Simulation summary

With PET-MAD-S 1.6 (machine-learned potential), we obtain for Pb3SSe2 (space group P-3m1) (+1.5% (0001) biaxial strain) a volume of 28.9 Å³ per atom.

Calculations on Li2Ta2SeTe3 (space group P3m1) (under 2 GPa pressure) with DFT-r2SCAN yield a volume of 20.8 Å³ per atom.

Calculations on Zr5C4O (space group R-3m) with DFT-r2SCAN yield a volume of 12.9 Å³ per atom.

With HISS, we obtain for RuCu3Al3 (space group R3m) (+1% uniaxial strain along [11-20]) a volume of 13.7 Å³ per atom.